Computed values

| Crystal | Space group | Functional | Result |
|---|---|---|---|
| Cs2SnSe3 | C2/m | r²SCAN+rVV10 | nearest neighbours (Sn–Se) 2.47 Å; nearest neighbours (Cs–Se) 3.49 Å |
| Li4(OH)3Cl | P21/m | r2SCAN | nearest neighbours (O–H) 0.96 Å; nearest neighbours (Li–O) 1.92 Å; nearest neighbours (Li–Cl) 2.39 Å |
| Na2MnCl4 | Pbam | r²SCAN+U | nearest neighbours (Mn–Cl) 2.50 Å; nearest neighbours (Na–Cl) 2.79 Å |
| CaFe3O(PO4)3 | P21/m | r²SCAN+U | nearest neighbours (P–O) 1.52 Å; nearest neighbours (Fe–O) 1.87 Å; nearest neighbours (Ca–O) 2.39 Å |
| CsK2Sc(PO4)2 | P-3m1 | r2SCAN | nearest neighbours (P–O) 1.51 Å; nearest neighbours (Sc–O) 2.10 Å; nearest neighbours (K–O) 2.70 Å; nearest neighbours (Cs–O) 3.23 Å |
| Zn2Fe3RhO8 | R-3m | r²SCAN+U | nearest neighbours (Zn–O) 1.95 Å; nearest neighbours (Fe–O) 2.03 Å; nearest neighbours (Rh–O) 2.05 Å |
| Ca2FeReO6 | P21/c | r²SCAN+U | nearest neighbours (Re–O) 1.88 Å; nearest neighbours (Fe–O) 2.02 Å; nearest neighbours (Ca–O) 2.33 Å |
| Na2Mn3Cl8 | R-3m | r²SCAN+U | nearest neighbours (Mn–Cl) 2.55 Å; nearest neighbours (Na–Cl) 2.81 Å |